Computed values

| Formula | Space group | Case | Functional | Remark | Result |
|---|---|---|---|---|---|
| Cs3RbS2 | P-4m2 | at 0.5 GPa | LDA (VWN) | - | computed smallest direct gap 1.736 eV |
| PdSn2 | Fm-3m | - | DFT-LDA | without LO-TO splitting | top optical phonon 145 cm-1 |
| Sr6Ca2N4Se | R3m | +1.6% biaxial strain in the (0001) plane, other dimensions held | hybrid DFT (HSE06) | - | computed smallest direct gap 0.798 eV; energy relative to the unstrained cell 4.012 meV/atom; mean in-plane stress, positive in tension 1.460 GPa |
| RbAuSeSO8 | P1 | - | mBEEF | - | energy of formation -1.2 eV/atom |